First-principles data

When AgPd2S3 (space group No. 164) is calculated with r²SCAN, the rms displacement of Ag along c at 298 K is 0.108 Å, the square root of the mean-square displacement (MSD) of Ag along an axis normal to c at 298 K is 0.144 Å, the rms displacement of Pd along c at 298 K is 0.111 Å, the square root of the mean-square displacement (MSD) of Pd along an axis normal to c at 298 K is 0.086 Å, the rms displacement of S along c at 298 K is 0.118 Å and the square root of the mean-square displacement (MSD) of S along an axis normal to c at 298 K is 0.100 Å.
We ran r2SCAN+U on TaMoO4 (space group No. 109) and found that its F_vib(50 K) is 66 meV atom⁻¹, its F_vib(100 K) is 65 meV atom⁻¹, its F_vib(200 K) is 56 meV atom⁻¹, its F_vib(298 K) is 39 meV atom⁻¹, its F_vib(600 K) is -48 meV atom⁻¹ and its F_vib(1000 K) is -218 meV atom⁻¹.
When conduction electrons in LiTaO3 (space group No. 62) is calculated with HSE06 with spin–orbit coupling, the Seebeck coefficient at 900 K and a carrier concentration of 1e+18 cm⁻³ is -646 μV K⁻¹, the Seebeck coefficient at 900 K and a carrier concentration of 1e+19 cm⁻³ is -448 μV K⁻¹, the Seebeck coefficient at 900 K and a carrier concentration of 1e+20 cm⁻³ is -255 μV K⁻¹ and the Seebeck coefficient at 900 K and a carrier concentration of 1e+21 cm⁻³ is -96 μV K⁻¹.
We ran r²SCAN on double perovskite Sr2NdBiO6 and found that its r.m.s. amplitude of vibration of strontium parallel to the a axis at 298 K is 0.091 Å, its rms displacement of Sr along the b axis at 298 K is 0.087 Å, its rms displacement of Sr along c at 298 K is 0.094 Å, its r.m.s. amplitude of vibration of neodymium parallel to the a axis at 298 K is 0.071 Å, its rms displacement of Nd along the b axis at 298 K is 0.068 Å and its rms displacement of Nd along c at 298 K is 0.073 Å.
We ran HSE06 with spin–orbit coupling on LaTiAsO2 (space group No. 63) and found that its 300 K thermoelectric power (TEP) without doping is -50 μV K⁻¹, its 600 K thermoelectric power (TEP) without doping is -21 μV K⁻¹ and its 900 K thermoelectric power (TEP) without doping is -5 μV K⁻¹.
When TlCu(SO4)(OH) (space group P21/m) is calculated with r2SCAN+rVV10, the NN H–O separation is 0.97 Å, the NN S–O separation is 1.47 Å, the NN Cu–O separation is 1.89 Å and the NN Tl–O separation is 2.57 Å.
When NbMoO4 (space group Cmmm) is calculated with r2SCAN+U, the percentage lattice strain Δa/a at 1% volume dilatation is 0.32, the percent change in lattice parameter b per 1% change in volume is 0.46 and the relative change in cell parameter c (%) for a relative volume change of 1% is 0.22.
We ran r²SCAN on SrPtIrO6 (space group No. 149) and found that its F_vib(50 K) is 67 meV atom⁻¹, its F_vib(100 K) is 65 meV atom⁻¹, its F_vib(200 K) is 55 meV atom⁻¹, its F_vib(298 K) is 38 meV atom⁻¹, its F_vib(600 K) is -51 meV atom⁻¹ and its F_vib(1000 K) is -224 meV atom⁻¹.
When ZrMoN (space group No. 129) is calculated with r²SCAN, the resistivity ρa at T = 300 K is 18 uOhm cm and the c-axis resistivity at 300 K is 21 uOhm cm.
We ran r²SCAN on BaSrAl2Ge2 (space group No. 164) and found that its Drude plasma frequency is 3.5 eV, its rms Fermi velocity √⟨v_F²⟩ is 0.55 ×10⁶ m/s, its ω_log is 7.5 meV, its ħω̄_2 is 11 meV, its λ⟨ω²⟩ is 160 meV² and its phonon energy at which the cumulative electron-phonon coupling λ(ω) reaches half its total is 6.3 meV.
When Cu3VTe3Se (space group No. 160) is calculated with r2SCAN with spin–orbit coupling (remark: The undoped crystal's own electrons and holes change the coefficient by 10 μV/K or more up to 10¹⁸ per cm³ at 600 K and up to 10¹⁹ at 900 K, and the second set's often at heavier doping and lower temperature too. Those values hang on the gap, and on giving electrons and holes the same relaxation time. r2SCAN usually makes a gap too narrow. HSE06 gives these bands a gap of 1.03 eV), the undoped a-axis Seebeck coefficient at 600 K is 368 μV K⁻¹, the undoped a-axis Seebeck coefficient at 900 K is 265 μV K⁻¹, the Seebeck coefficient along c at zero doping and T = 600 K is 330 μV K⁻¹ and the Seebeck coefficient along c at zero doping and T = 900 K is 283 μV K⁻¹.
We ran r²SCAN on L21 Ru2MnGe and found that its √⟨u²⟩ per Cartesian component for Ru at 298 K is 0.058 Å, its √⟨u²⟩ per Cartesian component for Mn at 298 K is 0.058 Å and its √⟨u²⟩ per Cartesian component for Ge at 298 K is 0.062 Å.
When Pd5ZnSe (space group No. 123) is calculated with r²SCAN, the √⟨u²⟩ per Cartesian component for Pd at 0 K is 0.038 Å, the √⟨u²⟩ per Cartesian component for Zn at 0 K is 0.046 Å and the √⟨u²⟩ per Cartesian component for Se at 0 K is 0.039 Å.
We ran r²SCAN on Cs2HgF4 (space group No. 139) and found that its static dielectric constant is 10.4.
We ran r²SCAN on Na6BeS4 (space group No. 186) (at 300 K) and found that its wavenumber below which modes carry 50% of the heat in a polycrystal with 100 nm grains is 59 cm-1 and its wavenumber below which modes carry 90% of the heat in a polycrystal with 100 nm grains is 172 cm-1.
When Sr2Sn2AsP (space group P4mm) is calculated with r²SCAN, the superconducting energy gap is 0.26 meV, the superconducting gap spread is 68 %, the London penetration depth λL is 62 nm, the SC coherence length (ξ) is 390 nm, the electronic specific heat coefficient γ including electron-phonon enhancement is 6.7 mJ/(K² mol of formula units) and the D(EF) including both spins is 0.29 per eV per atom.
We ran r²SCAN on Cr2AlC (space group No. 160) and found that its F_vib(50 K) is 67 meV atom⁻¹, its F_vib(100 K) is 66 meV atom⁻¹, its F_vib(200 K) is 59 meV atom⁻¹, its F_vib(298 K) is 45 meV atom⁻¹, its F_vib(600 K) is -35 meV atom⁻¹ and its F_vib(1000 K) is -197 meV atom⁻¹.
We ran r2SCAN+U on FeCrO3 (space group No. 148) (at 600 K) and found that its 3rd-order/2nd-order force ratio in percent for thermal displacements with classical statistics is 19, its percentage contribution of four-phonon processes to the scattering of heat-carrying phonons is 9 and its percentage contribution of tunneling to thermal conductivity is 7.
When LuBi2O4Cl (space group No. 123) is calculated with r2SCAN with spin–orbit coupling, the intrinsic carrier concentration ni at T = 900 K is 2.8e+15 per cm³.
We ran r²SCAN on BaTiOF4 (space group Pbcm) and found that its specific heat at constant volume at 298 K is 0.523 J/(g K).
When hole-type charge carriers in Si5O(PO4)6 (space group No. 148) is calculated with HSE06 with spin–orbit coupling (remark: The holes are so heavy that they may hop rather than move in bands, which the calculation assumes), the Seebeck coefficient at 900 K and a carrier concentration of 1e+18 cm⁻³ is 805 μV K⁻¹, the Seebeck coefficient at 900 K and a carrier concentration of 1e+19 cm⁻³ is 606 μV K⁻¹, the Seebeck coefficient at 900 K and a carrier concentration of 1e+20 cm⁻³ is 408 μV K⁻¹ and the Seebeck coefficient at 900 K and a carrier concentration of 1e+21 cm⁻³ is 207 μV K⁻¹.
When Hg2SnSiP4 (space group No. 82) is calculated with r²SCAN, the static dielectric constant is 18.1.
When conduction electrons in NaSmTe2 (space group No. 166) is calculated with r2SCAN with spin–orbit coupling (remark: The undoped crystal's own electrons and holes change the coefficient by 10 μV/K or more up to 10¹⁸ per cm³ at 900 K, and the second set's often at heavier doping and lower temperature too. Those values hang on the gap, and on giving electrons and holes the same relaxation time. r2SCAN usually makes a gap too narrow. In the DFT code and without spin-orbit coupling, HSE06 gives these bands a gap of 1.72 eV), the maximum power factor divided by relaxation time at 300 K is 12 ×10¹⁰ W/(m K² s), the maximum power factor divided by relaxation time at 600 K is 33 ×10¹⁰ W/(m K² s) and the maximum power factor divided by relaxation time at 900 K is 59 ×10¹⁰ W/(m K² s).
When BaAu2 (space group No. 191) is calculated with r2SCAN with spin–orbit coupling (remark: The undoped crystal's own electrons and holes change the coefficient by 10 μV/K or more up to 10²¹ per cm³ at 300 K, up to 10²¹ at 600 K and up to 10²¹ at 900 K, and the second set's often at heavier doping and lower temperature too. Those values, of which some even have their sign reversed, hang on the overlap, and on giving electrons and holes the same relaxation time. r2SCAN can close a real gap. HSE06 gives these bands no gap), the intrinsic carrier concentration ni at T = 300 K is 1.9e+21 per cm³, the intrinsic carrier concentration ni at T = 600 K is 2e+21 per cm³ and the intrinsic carrier concentration ni at T = 900 K is 2e+21 per cm³.